rev-vdW-DF2 run on H2 adsorbed on Rh(111) precovered with 6.0 I per nm², 1.01 nm² cell finished: shortest H-Rh distance (adsorbate H, surface Rh) = 1.70 Å, length of the H–H bond in the adsorbed state = 0.90 Å